Simulation summary

r2SCAN+rVV10 shifted to the HSE06 gap gives GaSnBr3 in R3c, rhombohedral a n(E ⊥ c) at 589 nm of 2.41 and a refractive index at 589 nm for light polarized along c of 2.34.
r2SCAN+U shifted to the HSE06 gap gives lithium hexafluoromanganate(IV) (Li2MnF6) in P-3m1, trigonal a n(E ⊥ c) at 589 nm of 1.64 and a refractive index at 589 nm for light polarized along c of 1.62.
r2SCAN+U shifted to the HSE06 gap predicts that Na2LiTiCl6 in P1 has a refractive index for 589 nm light polarised at an angle of 58° to the a-axis of 1.76, a n(589 nm) at 37° from c of 1.77 and a refractive index for 589 nm light polarised at an angle of 32° to the a-axis of 1.78.
r2SCAN+U shifted to the HSE06 gap predicts that CoMn3O8 in P63mc, hexagonal has a n(E ⊥ c) at 589 nm of 3.00 and a refractive index at 589 nm for light polarized along c of 2.97.
r2SCAN shifted to the HSE06 gap gives thallium periodate (TlIO4) in I41/a, tetragonal a n(E ⊥ c) at 589 nm of 2.09 and a refractive index at 589 nm for light polarized along c of 2.11.
r2SCAN+rVV10 shifted to the HSE06 gap gives SrLaSe2F in P4/nmm, tetragonal a n(E ⊥ c) at 589 nm of 2.41 and a refractive index at 589 nm for light polarized along c of 2.54.
r2SCAN shifted to the HSE06 gap predicts that Gd2SeCl4 in C2/c, monoclinic has a nb(589 nm) of 2.05, a refractive index for 589 nm light polarised at an angle of 6° to the a-axis of 2.07 and an index of refraction at 589 nm almost perpendicular to the ab-plane of 2.13.
r2SCAN shifted to the HSE06 gap gives BaLaF6 in P-1, triclinic a n(589 nm) at 31° from c of 1.61, a refractive index at 589 nm for light polarized at 50° to b of 1.76 and a refractive index for 589 nm light polarised at an angle of 39° to the a-axis of 1.90.
r2SCAN+rVV10 shifted to the HSE06 gap gives TiMoTe3F in P3m1, trigonal a n(E ⊥ c) at 589 nm of 4.60 and a refractive index at 589 nm for light polarized along c of 3.51.
r2SCAN shifted to the HSE06 gap with spin–orbit coupling predicts that Bi4O4Se3 in Amm2, orthorhombic has a refractive index na at 589 nm of 5.37, a nb(589 nm) of 4.13 and a refractive index at 589 nm for light polarized along c of 3.71.
r2SCAN+rVV10 shifted to the HSE06 gap predicts that Pd(O2)Cl2 in P-1, triclinic has a refractive index at 589 nm for light polarized at 24° to b of 1.73, an index of refraction at 589 nm almost perpendicular to the ab-plane of 2.00 and a refractive index for 589 nm light polarised at an angle of 3° to the a-axis of 2.11.
r2SCAN shifted to the HSE06 gap gives Cs2In2As2O7 in Imm2 a refractive index na at 589 nm of 1.75, a nb(589 nm) of 1.72 and a refractive index at 589 nm for light polarized along c of 1.77.